Simulation summary

decomposition of adsorbed CHOH to adsorbed CH and adsorbed OH on the Pt(111) surface by harmonic transition-state theory on rev-vdW-DF2 (remark: this method missed its lab check on barriers) -> log10 of the rate constant of the forward reaction in s⁻¹ at 200 °C 1.9, log10 of the rate constant of the forward reaction in s⁻¹ at 300 °C 3.9, log10 of the rate constant of the forward reaction in s⁻¹ at 400 °C 5.3, log10(k_rev/s⁻¹) at 300 °C, per site at unit coverages 5.7
elementary step CO* → C* + O* on NiSi(111) (Ni/Si-terminated) by harmonic transition-state theory on optB88-vdW//rev-vdW-DF2 (remark: the same calculation in rev-vdW-DF2 missed its lab check on barriers) -> log10 of the rate constant of the forward reaction in s⁻¹ at 200 °C 2.4, log10 of the rate constant of the forward reaction in s⁻¹ at 300 °C 4.0, log10 of the rate constant of the forward reaction in s⁻¹ at 400 °C 5.2, log10 of the reactive sticking probability at 300 °C -3.8
the reaction (Cp)* → CHCHCHCHCH* on Rh(111) precovered with 4.0 CO per nm², 1.01 nm² cell by harmonic transition-state theory on r²SCAN+rVV10//rev-vdW-DF2 (remark: the same calculation in rev-vdW-DF2 missed its lab check on clean surfaces' barriers; the slab's lower magnetic state isn't used) -> log10 of the rate constant of the forward reaction in s⁻¹ at 200 °C 1.2, log10 of the rate constant of the forward reaction in s⁻¹ at 300 °C 3.3, log10 of the rate constant of the forward reaction in s⁻¹ at 400 °C 4.7, log10(k_−1/s⁻¹), reverse step, T = 300 °C 6.8
the reaction SiF3I* → SiF3* + I* on Si-terminated NiSi2(111) by harmonic transition-state theory on RPBE//rev-vdW-DF2 (remark: the reactant is unbound in this method, so this means little) -> log10 of the rate constant of the forward reaction in s⁻¹ at 200 °C 5.8, log10 of the rate constant of the forward reaction in s⁻¹ at 300 °C 7.0, log10 of the rate constant of the forward reaction in s⁻¹ at 400 °C 7.7
dissociation of adsorbed SiCl2F2 into SiCl2F* and F* on Si-terminated CoSi2(111) by harmonic transition-state theory on RPBE//rev-vdW-DF2 (remark: the reactant is unbound in this method, so this means little) -> log10 of the rate constant of the forward reaction in s⁻¹ at 200 °C -2.1, log10 of the rate constant of the forward reaction in s⁻¹ at 300 °C 0.4, log10 of the rate constant of the forward reaction in s⁻¹ at 400 °C 2.1
elementary step acac* + H2O2* -> Hacac* + OOH* on the Ir(111) surface, Hacac: acetylacetone (enol), acac: acetylacetonate by harmonic transition-state theory on RPBE//rev-vdW-DF2 (remark: a lower minimum lies just before the saddle) -> log10 of the forward rate constant in s⁻¹ at 200 °C, per site at unit coverages 11.3, log10 of the forward rate constant in s⁻¹ at 300 °C, per site at unit coverages 11.5, log10 of the forward rate constant in s⁻¹ at 400 °C, per site at unit coverages 11.5
the reaction Ru(chd)(CO)3* → Ru(cyclo[CH2CHCHCHCHCH])(CO)3* + H* on Al-terminated RuAl(100), chd: 1,3-cyclohexadiene by harmonic transition-state theory on r²SCAN+rVV10//rev-vdW-DF2 (remark: the same calculation in rev-vdW-DF2 missed its lab check on barriers; an adsorbed state has a lower form, perhaps behind a barrier; the barrier may be too low, as DFT didn't follow the whole path) -> log10 of the rate constant of the forward reaction in s⁻¹ at 200 °C 8.1, log10 of the rate constant of the forward reaction in s⁻¹ at 300 °C 9.2, log10 of the rate constant of the forward reaction in s⁻¹ at 400 °C 10.0
*N(CH3)3 → *CH3N(CH2)CH3 + *H over Mo(110) by harmonic transition-state theory on optB88-vdW//rev-vdW-DF2 (remark: the same calculation in rev-vdW-DF2 missed its lab check on barriers) -> log10 of the rate constant of the forward reaction in s⁻¹ at 200 °C 6.9, log10 of the rate constant of the forward reaction in s⁻¹ at 300 °C 7.9, log10 of the rate constant of the forward reaction in s⁻¹ at 400 °C 8.6, log10(k_rev/s⁻¹) at 300 °C, per site at unit coverages 1.6, log10 of the reactive sticking probability at 300 °C 0.0
dissociation of adsorbed CCN into C2* and N* on Si-terminated Mo3Si(110) by harmonic transition-state theory on rev-vdW-DF2 (remark: this method missed its lab check on barriers) -> log10 of the rate constant of the forward reaction in s⁻¹ at 200 °C 2.5, log10 of the rate constant of the forward reaction in s⁻¹ at 300 °C 4.3, log10 of the rate constant of the forward reaction in s⁻¹ at 400 °C 5.6, log10(k_rev/s⁻¹) at 300 °C, per site at unit coverages 3.2
Ta–I bond scission of TaI* to Ta* + I* over the Si termination of TaSi2(10-12) by harmonic transition-state theory on optB88-vdW//rev-vdW-DF2 (remark: the same calculation in rev-vdW-DF2 missed its lab check on barriers; the surface itself rearranges) -> log10 of the rate constant of the forward reaction in s⁻¹ at 200 °C -3.2, log10 of the rate constant of the forward reaction in s⁻¹ at 300 °C -0.5, log10 of the rate constant of the forward reaction in s⁻¹ at 400 °C 1.4, log10(k_rev/s⁻¹) at 300 °C, per site at unit coverages 8.7
formation of Ta(HCl)NCl4* from Ta(NH)Cl5* on the N-terminated (10-11) facet of ε-phase TaN by harmonic transition-state theory on r²SCAN+rVV10//rev-vdW-DF2 (remark: the same calculation in rev-vdW-DF2 missed its lab check on barriers; the path may rise further; only an estimate, as no saddle converged) -> log10 of the rate constant of the forward reaction in s⁻¹ at 200 °C 3.5, log10 of the rate constant of the forward reaction in s⁻¹ at 300 °C 5.7, log10 of the rate constant of the forward reaction in s⁻¹ at 400 °C 7.3, log10(k_−1/s⁻¹), reverse step, T = 300 °C 13.1
the reaction AlH3F* → AlH2F* + H* on Al/Ir-terminated IrAl(110) by harmonic transition-state theory on rev-vdW-DF2 (remark: this method missed its lab check on barriers; the barrier may be too low, as DFT didn't follow the whole path) -> log10 of the rate constant of the forward reaction in s⁻¹ at 200 °C 11.7, log10 of the rate constant of the forward reaction in s⁻¹ at 300 °C 12.0, log10 of the rate constant of the forward reaction in s⁻¹ at 400 °C 12.2
decomposition of adsorbed SiHOC(CF3)(CHC(CF3)(O)) to adsorbed hfac and SiH on Cu(111), hfac: hexafluoroacetylacetonate by harmonic transition-state theory on RPBE//rev-vdW-DF2 -> log10 of the rate constant of the forward reaction in s⁻¹ at 200 °C 13.0, log10 of the rate constant of the forward reaction in s⁻¹ at 300 °C 13.1, log10 of the rate constant of the forward reaction in s⁻¹ at 400 °C 13.1, log10(k_rev/s⁻¹) at 300 °C, per site at unit coverages 9.8
the reaction Ru(Me-amd)2(CO)2* + O* → Ru(CH3NC(CH2)NCH3)(Me-amd)(CO)2* + OH* on Ru(10-11), Me-amd: N,N'-dimethylacetamidinate by harmonic transition-state theory on rev-vdW-DF2 (remark: this method missed its lab check on barriers; the barrier may be too low, as DFT didn't follow the whole path) -> log10 of the forward rate constant in s⁻¹ at 200 °C, per site at unit coverages 0.8, log10 of the forward rate constant in s⁻¹ at 300 °C, per site at unit coverages 2.9, log10 of the forward rate constant in s⁻¹ at 400 °C, per site at unit coverages 4.4, log10(k_rev/s⁻¹) at 300 °C, per site at unit coverages 4.0
reaction Ti(CH3CH(CH3)O)* + H* → Ti* + CH3CH(CH3)OH* on Al-terminated Al3Ti(110) by harmonic transition-state theory on r²SCAN+rVV10//rev-vdW-DF2 (remark: the same calculation in rev-vdW-DF2 missed its lab check on barriers; only an estimate, as no saddle converged) -> log10 of the forward rate constant in s⁻¹ at 200 °C, per site at unit coverages -11.2, log10 of the forward rate constant in s⁻¹ at 300 °C, per site at unit coverages -7.0, log10 of the forward rate constant in s⁻¹ at 400 °C, per site at unit coverages -4.0, log10(k_rev/s⁻¹) at 300 °C, per site at unit coverages 7.6
formation of Sc(CH3CH(CH2)CH3)I2* and Al(CH3CH(CH2)CH3)2I* from ScI2* and Al(CH3CH(CH2)CH3)3I* on the Al/Sc-terminated Al3Sc(111) slab by harmonic transition-state theory on r²SCAN+rVV10//rev-vdW-DF2 (remark: the same calculation in rev-vdW-DF2 missed its lab check on barriers; an adsorbate has partly split; the saddle is only one stage's, and another may be higher; the barrier may be too low, as DFT didn't follow the whole path; DFT didn't follow the whole path) -> log10 of the forward rate constant in s⁻¹ at 200 °C, per site at unit coverages 9.5, log10 of the forward rate constant in s⁻¹ at 300 °C, per site at unit coverages 10.0, log10 of the forward rate constant in s⁻¹ at 400 °C, per site at unit coverages 10.4, log10(k_rev/s⁻¹) at 300 °C, per site at unit coverages 1.5
the reaction SiF4* → SiF3* + F* on Si-terminated tetragonal MoSi2(112) precovered with 7.3 Si per nm², 1.24 nm² cell by harmonic transition-state theory on r²SCAN+rVV10//rev-vdW-DF2 (remark: the same calculation in rev-vdW-DF2 missed its lab check on clean surfaces' barriers; the search may have missed a lower arrangement of the layer) -> log10 of the rate constant of the forward reaction in s⁻¹ at 200 °C 4.8, log10 of the rate constant of the forward reaction in s⁻¹ at 300 °C 6.0, log10 of the rate constant of the forward reaction in s⁻¹ at 400 °C 6.8, log10 of the reactive sticking probability at 300 °C -6.4
the reaction SiH3SiH2SiH2* → SiH3SiH2* + SiH2* on Si-terminated tetragonal WSi2(112) by harmonic transition-state theory on r²SCAN+rVV10//rev-vdW-DF2 (remark: the same calculation in rev-vdW-DF2 missed its lab check on barriers) -> log10 of the rate constant of the forward reaction in s⁻¹ at 200 °C 5.5, log10 of the rate constant of the forward reaction in s⁻¹ at 300 °C 6.8, log10 of the rate constant of the forward reaction in s⁻¹ at 400 °C 7.7, log10(k_rev/s⁻¹) at 300 °C, per site at unit coverages 0.8
Cl ligand transfer (C5H5)TiCl3(a) + AlI2(a) → (C5H5)TiCl2(a) + AlClI2(a) on the γ-TiAl(110) facet terminated by aluminum by harmonic transition-state theory on r²SCAN+rVV10//rev-vdW-DF2 (remark: the same calculation in rev-vdW-DF2 missed its lab check on barriers; the energy of spin polarization is rev-vdW-DF2's; the saddle is only one stage's, and another may be higher; DFT didn't follow the whole path; the slab's lower magnetic state isn't used; further bonds break past the saddle) -> log10 of the forward rate constant in s⁻¹ at 200 °C, per site at unit coverages 9.7, log10 of the forward rate constant in s⁻¹ at 300 °C, per site at unit coverages 10.2, log10 of the forward rate constant in s⁻¹ at 400 °C, per site at unit coverages 10.5, log10(k_rev/s⁻¹) at 300 °C, per site at unit coverages 2.4
decomposition of adsorbed Co(CH2CHCH)(CO)3 to adsorbed Co(CO)3 and adsorbed CH2CHCH on the Co(0001) surface by harmonic transition-state theory on rev-vdW-DF2 (remark: this method missed its lab check on barriers; the saddle is mainly another motion than the bond's breaking) -> log10 of the rate constant of the forward reaction in s⁻¹ at 200 °C 10.1, log10 of the rate constant of the forward reaction in s⁻¹ at 300 °C 10.7, log10 of the rate constant of the forward reaction in s⁻¹ at 400 °C 11.1
reaction Ru(cyclo[CCHCHCHCH])(Cp)* → Ru(Cp)* + cyclo[CCHCHCHCH]* on Ru/Si-terminated CsCl-type RuSi(110) by harmonic transition-state theory on rev-vdW-DF2 (remark: this method missed its lab check on barriers; the saddle has no imaginary mode on a rigid slab; the barrier may be too low, as DFT didn't follow the whole path) -> log10 of the rate constant of the forward reaction in s⁻¹ at 200 °C 1.3, log10 of the rate constant of the forward reaction in s⁻¹ at 300 °C 3.3, log10 of the rate constant of the forward reaction in s⁻¹ at 400 °C 4.8, log10(k_rev/s⁻¹) at 300 °C, per site at unit coverages 6.5
*SiHCl2 → *SiHCl + *Cl on C54-TiSi2(111) (Si-terminated) by harmonic transition-state theory on RPBE//rev-vdW-DF2 -> log10 of the rate constant of the forward reaction in s⁻¹ at 200 °C 11.5, log10 of the rate constant of the forward reaction in s⁻¹ at 300 °C 11.7, log10 of the rate constant of the forward reaction in s⁻¹ at 400 °C 11.8, log10(k_rev/s⁻¹) at 300 °C, per site at unit coverages 10.7
the reaction SiClF* → SiCl* + F* on Si-terminated MnP-type RhSi(011) (axes b < a < c) by harmonic transition-state theory on optB88-vdW//rev-vdW-DF2 (remark: the same calculation in rev-vdW-DF2 missed its lab check on barriers) -> log10 of the rate constant of the forward reaction in s⁻¹ at 200 °C 8.0, log10 of the rate constant of the forward reaction in s⁻¹ at 300 °C 8.8, log10 of the rate constant of the forward reaction in s⁻¹ at 400 °C 9.4, log10(k_rev/s⁻¹) at 300 °C, per site at unit coverages 8.8
surface reaction Ir(CO)2(a) → Ir(CO)(a) + CO(a) over Si-terminated IrSi(011) (axes b < a < c) by harmonic transition-state theory on rev-vdW-DF2 (remark: this method missed its lab check on barriers; the barrier may be too low, as DFT didn't follow the whole path) -> log10 of the rate constant of the forward reaction in s⁻¹ at 200 °C -0.7, log10 of the rate constant of the forward reaction in s⁻¹ at 300 °C 1.5, log10 of the rate constant of the forward reaction in s⁻¹ at 400 °C 3.1, log10(k_rev/s⁻¹) at 300 °C, per site at unit coverages 6.3